Computed values

When monoclinic Cs3TbAc2Se6 (C2/m, monoclinic) is calculated with r²SCAN+rVV10 shifted to the HSE06 gap (remark: 4f levels left out), the photon energy hν at the 1 per micron onset of direct absorption is 3.28 eV, the computed blueshift of the absorption onset from the bandgap is 0.28 eV, the photon energy hν at the 10 per micron onset of direct absorption is 3.47 eV, the absorption coefficient at 589 nm from direct transitions is 0.00 per μm and the η_max of an ideal 0.5 μm thick solar cell (direct transitions only) is 2.2 %.
When K3Pr2TbSe6 (C2/m) is calculated with r²SCAN+rVV10 shifted to the HSE06 gap (remark: 4f levels left out), the photon energy hν at the 1 per micron onset of direct absorption is 3.26 eV, the computed blueshift of the absorption onset from the bandgap is 0.62 eV, the photon energy hν at the 10 per micron onset of direct absorption is 3.39 eV, the absorption coefficient at 589 nm from direct transitions is 0.00 per μm and the η_max of an ideal 0.5 μm thick solar cell (direct transitions only) is 2.0 %.
We ran r²SCAN+rVV10 shifted to the HSE06 gap on monoclinic C11H11N3O (P2_1, monoclinic) and found that its photon energy hν at the 1 per micron onset of direct absorption is 3.10 eV, its computed blueshift of the absorption onset from the bandgap is 0.01 eV, its photon energy hν at the 10 per micron onset of direct absorption is 3.14 eV, its absorption coefficient at 589 nm from direct transitions is 0.00 per μm and its η_max of an ideal 0.5 μm thick solar cell (direct transitions only) is 2.2 %.
When trigonal caesium gadolinium sulfate (CsGd(SO4)2) (P-3, trigonal) is calculated with r²SCAN shifted to the HSE06 gap, the photon energy hν at the 1 per micron onset of direct absorption is 7.47 eV, the computed blueshift of the absorption onset from the bandgap is 0.07 eV, the photon energy hν at the 10 per micron onset of direct absorption is 8.93 eV, the absorption coefficient at 589 nm from direct transitions is 0.00 per μm and the η_max of an ideal 0.5 μm thick solar cell (direct transitions only) is 0.0 %.
When orthorhombic NaCa2Cl5 (Cmcm, orthorhombic) is calculated with r²SCAN+rVV10 shifted to the HSE06 gap, the photon energy hν at the 1 per micron onset of direct absorption is 7.06 eV, the computed blueshift of the absorption onset from the bandgap is 0.43 eV, the photon energy hν at the 10 per micron onset of direct absorption is 7.34 eV, the absorption coefficient at 589 nm from direct transitions is 0.00 per μm and the η_max of an ideal 0.5 μm thick solar cell (direct transitions only) is 0.0 %.
When triclinic C18H14N4 (P-1, triclinic) is calculated with r²SCAN+rVV10 shifted to the HSE06 gap, the photon energy hν at the 1 per micron onset of direct absorption is 3.78 eV, the computed blueshift of the absorption onset from the bandgap is 0.05 eV, the photon energy hν at the 10 per micron onset of direct absorption is 3.79 eV, the absorption coefficient at 589 nm from direct transitions is 0.00 per μm and the η_max of an ideal 0.5 μm thick solar cell (direct transitions only) is 0.3 %.
When orthorhombic Ba2CoF6 (Cmce, orthorhombic) is calculated with r²SCAN+U shifted to the HSE06 gap, the photon energy hν at the 1 per micron onset of direct absorption is 7.54 eV, the computed blueshift of the absorption onset from the bandgap is 2.33 eV, the photon energy hν at the 10 per micron onset of direct absorption is 7.83 eV, the absorption coefficient at 589 nm from direct transitions is 0.00 per μm and the η_max of an ideal 0.5 μm thick solar cell (direct transitions only) is 0.0 %.
When orthorhombic KCuAlF6 (Pnma, orthorhombic) is calculated with r²SCAN shifted to the HSE06 gap, the photon energy hν at the 1 per micron onset of direct absorption is 4.82 eV, the computed blueshift of the absorption onset from the bandgap is 0.07 eV, the photon energy hν at the 10 per micron onset of direct absorption is 6.17 eV, the absorption coefficient at 589 nm from direct transitions is 0.00 per μm and the η_max of an ideal 0.5 μm thick solar cell (direct transitions only) is 0.0 %.
We ran r²SCAN shifted to the HSE06 gap on trigonal CsRb3Zn2H8 (P-3m1, trigonal) and found that its photon energy hν at the 1 per micron onset of direct absorption is 4.02 eV, its computed blueshift of the absorption onset from the bandgap is 0.03 eV, its photon energy hν at the 10 per micron onset of direct absorption is 4.88 eV, its absorption coefficient at 589 nm from direct transitions is 0.00 per μm and its η_max of an ideal 0.5 μm thick solar cell (direct transitions only) is 0.0 %.
We ran r²SCAN shifted to the HSE06 gap on tetragonal magnesium titanium trioxide (MgTiO3) (I4/mcm, tetragonal) and found that its photon energy hν at the 1 per micron onset of direct absorption is 4.02 eV, its computed blueshift of the absorption onset from the bandgap is 0.27 eV, its photon energy hν at the 10 per micron onset of direct absorption is 4.07 eV, its absorption coefficient at 589 nm from direct transitions is 0.00 per μm and its η_max of an ideal 0.5 μm thick solar cell (direct transitions only) is 0.0 %.
When trigonal Ba3Si6O12N2 (P-3, trigonal) is calculated with r²SCAN shifted to the HSE06 gap, the photon energy hν at the 1 per micron onset of direct absorption is 7.14 eV, the computed blueshift of the absorption onset from the bandgap is 0.79 eV, the photon energy hν at the 10 per micron onset of direct absorption is 8.04 eV, the absorption coefficient at 589 nm from direct transitions is 0.00 per μm and the η_max of an ideal 0.5 μm thick solar cell (direct transitions only) is 0.0 %.
When tetragonal K3Cd2Cl2F5 (I4/mmm, tetragonal) is calculated with r²SCAN shifted to the HSE06 gap, the photon energy hν at the 1 per micron onset of direct absorption is 5.82 eV, the computed blueshift of the absorption onset from the bandgap is 0.54 eV, the photon energy hν at the 10 per micron onset of direct absorption is 7.03 eV, the absorption coefficient at 589 nm from direct transitions is 0.00 per μm and the η_max of an ideal 0.5 μm thick solar cell (direct transitions only) is 0.0 %.
We ran r²SCAN+rVV10 shifted to the HSE06 gap on monoclinic cesium uranyl tetrachloride (Cs2UO2Cl4) (C2/m, monoclinic) and found that its photon energy hν at the 1 per micron onset of direct absorption is 4.35 eV, its computed blueshift of the absorption onset from the bandgap is 0.18 eV, its photon energy hν at the 10 per micron onset of direct absorption is 4.50 eV, its absorption coefficient at 589 nm from direct transitions is 0.00 per μm and its η_max of an ideal 0.5 μm thick solar cell (direct transitions only) is 0.0 %.
When rhombohedral CaHg(CO3)2 (R-3, rhombohedral) is calculated with r²SCAN shifted to the HSE06 gap, the photon energy hν at the 1 per micron onset of direct absorption is 4.65 eV, the computed blueshift of the absorption onset from the bandgap is 0.86 eV, the photon energy hν at the 10 per micron onset of direct absorption is 5.22 eV, the absorption coefficient at 589 nm from direct transitions is 0.00 per μm and the η_max of an ideal 0.5 μm thick solar cell (direct transitions only) is 0.0 %.
When monoclinic C2H12Fe2N2O10P2 (P2_1/c, monoclinic) is calculated with r²SCAN+U+rVV10 shifted to the HSE06 gap, the photon energy hν at the 1 per micron onset of direct absorption is 3.82 eV, the computed blueshift of the absorption onset from the bandgap is 0.04 eV, the photon energy hν at the 10 per micron onset of direct absorption is 4.34 eV, the absorption coefficient at 589 nm from direct transitions is 0.00 per μm and the η_max of an ideal 0.5 μm thick solar cell (direct transitions only) is 0.2 %.
When orthorhombic ordered Na0.75Li0.25At (Cmmm, orthorhombic) is calculated with r²SCAN+rVV10 shifted to the HSE06 gap, the photon energy hν at the 1 per micron onset of direct absorption is 3.46 eV, the computed blueshift of the absorption onset from the bandgap is 0.02 eV, the photon energy hν at the 10 per micron onset of direct absorption is 4.46 eV, the absorption coefficient at 589 nm from direct transitions is 0.00 per μm and the η_max of an ideal 0.5 μm thick solar cell (direct transitions only) is 1.4 %.